| Compound | System | Functional | Remark | Result |
|---|---|---|---|---|
| α-cristobalite SiO2(101) slab terminated with F at an areal density of 4.9 nm⁻² | etch step (*O)SiF3 + H2O(g) → *OH + SiF3(OH)(g) (H2O breaking the last Si-O back bond; once the site has reacted with 2 HF), periodic slab with a lateral area of 1.63 nm² | transition-state theory on HSE06-D3(BJ)//r²SCAN+rVV10 | r2SCAN+rVV10 missed its lab check on barriers | log10(r/s⁻¹) for barrier crossing per vacant site from the gas at 1 Torr and 25 °C -12.2; log10(r/s⁻¹) for barrier crossing per vacant site from the gas at 1 Torr and 250 °C -6.2; log10(r/s⁻¹) for barrier crossing per vacant site from the gas at 1 Torr and 600 °C -2.8; log10 of the rate constant in s⁻¹ for reaction from the adsorbed state at 25 °C -9.2; log10 of the rate constant in s⁻¹ for reaction from the adsorbed state at 250 °C -0.1; log10 of the rate constant in s⁻¹ for reaction from the adsorbed state at 600 °C 4.7 |
| slab of Si(111) whose top-layer atoms are each capped with one H | etch step (*Si)GeF3 + H2O(g) → *SiH + GeF3(OH)(g) (H2O breaking the last Ge-Si back bond), periodic slab with a lateral area of 1.15 nm² | transition-state theory on HSE06-D3(BJ)//r²SCAN+rVV10 with a CCSD(T) cluster correction | r2SCAN+rVV10 missed its lab check on barriers | log10(r/s⁻¹) for barrier crossing per vacant site from the gas at 1 Torr and 25 °C -35.7; log10(r/s⁻¹) for barrier crossing per vacant site from the gas at 1 Torr and 250 °C -19.4; log10(r/s⁻¹) for barrier crossing per vacant site from the gas at 1 Torr and 600 °C -10.6; log10 of the rate constant in s⁻¹ for reaction from the adsorbed state at 25 °C -28.3; log10 of the rate constant in s⁻¹ for reaction from the adsorbed state at 250 °C -10.9 |